PBE+D3(BJ) gives SnGe (Pmma) (+0.75% shear strain between [100] and [010]) (remark: doubtful) a N(E) within ~0.2 eV of EF of 0.099 states/eV per atom. r2SCAN predicts that Ni1 Pd1 Si1 (P3m1) (remark: doubtful: it relaxed to a cell whose proportions differ from the given one's by over 8%) has a N(E) within ~0.2 eV of EF of 0.388 states/eV per atom.